crystal; symmetry; functional; ΔE_mix vs. P1 Cd3Hg3S4Se2 and P1 Zn3Cd3S4Se2 [meV atom⁻¹]
Zn2Cd3HgS4Se2; P1, #1; HSE06 hybrid DFT; -3.309